When Au3Ag2Cu2Al2 intermetallic (space group #156) (at a pressure of 3 GPa) is calculated with LDA, the N(E) within ~0.2 eV of EF is 0.271 states/eV per atom.
We ran PBE+D3(BJ) on NbSeTe (space group #187) and found that its atomic volume is 23.2 Å3/atom.
We ran PET-OMat-S (machine-learned potential) on L21 NbFe2Al ((001) plane strained biaxially by -0.75%) and found that its strain-induced change in total energy is 2.061 meV atom⁻¹ and its average of the two in-plane principal stresses (tension taken as positive) is -3.433 GPa.
When a 2D slab of SnSe2 (tin selenide) is calculated with r²SCAN, the lowest Γ-point phonon frequency excluding acoustic modes (imaginary reported as negative) is 112.2 cm⁻¹.
When Co3PdSi4 (cobalt palladium silicide) (space group #146) is calculated with PET-OMat-S (machine-learned potential), the formation energy from the elements is -0.50 eV per atom.
When YCd4SbO4 (space group #123) (at a pressure of 5 GPa) is calculated with GGA-PBE, the lowest Γ-point phonon frequency excluding acoustic modes (imaginary reported as negative) is 10.09 cm⁻¹.
When Li6NbAsO8 (space group #3) is calculated with GGA-PBEsol, the density ρ is 3.946 g/cm³, the ⟨dNN⟩ is 1.926 Å, the length of lattice vector a is 4.999 Å, the unit cell dimension b is 5.930 Å, the c lattice constant is 5.074 Å and the conventional-cell β is 109.3 deg.
When ordered Zn2Ge0.5Si0.5O4 (space group #82) (sheared by +3.6% between the [001] and [100] axes) is calculated with HSE06@PBE, the calculated energy band gap is 4.20 eV.
When RbGa3 intermetallic (space group #119) ((100) plane strained biaxially by +2.4%) is calculated with HSE06@PBE (remark: doubtful: the k-points may have missed a band edge, or a crossing of bands), the calculated energy band gap is 0.30 eV.
When Cd2Cu3S3Se2 (space group R3m) is calculated with MACE-MPA-0 (machine-learned potential), the formation energy from the elements is -0.31 eV per atom.
We ran SevenNet-l3i5 (machine-learned potential) on InGaPBi (space group #8) and found that its formation energy from the elements is -0.09 eV per atom.
When CaLaV2O6 (space group P21) is calculated with PBE+U, the length of lattice vector a is 5.534 Å, the unit cell dimension b is 5.476 Å, the c lattice constant is 7.842 Å and the conventional-cell β is 90.50 deg.